a-InGaZnO₄, Ga atom (bonded to 5 O; 3.97 Å from the defect) at an O vacancy (charge +2; the missing O was bonded to 2 In and 1 Ga; nearest metals Ga at 2.4 Å, In at 2.5 Å, In at 2.5 Å, Ga at 3.0 Å and Zn at 3.1 Å); HSE06 on r2SCAN geometries (remark: such values missed their lab check; a learned potential made the glass); quadrupole coupling C_Q of ⁷¹Ga -11.9 MHz